DFT results

r²SCAN gives Nb4Ru5Ir4 [I4/m] a Nb 4d projected DOS at the Fermi level (states/eV per Nb atom) of 0.42, a Ru 4d projected DOS at the Fermi level (states/eV per Ru atom) of 0.62 and an Ir 5d projected DOS at the Fermi level (states/eV per Ir atom) of 0.58.
r²SCAN predicts that BaPdGaGe2 [I-4m2] has an abs(C_Q) for Pd of 44.3 MHz, a position of the highest-frequency peak in the palladium NQR spectrum of 13.3 MHz, a V_zz at the Ga nucleus of -4.38 ×10²¹ V/m², a η of the EFG at Ga of 0.00, an abs(C_Q) for Ga of 18.1 MHz and a position of the highest-frequency peak in the gallium NQR spectrum of 9.05 MHz.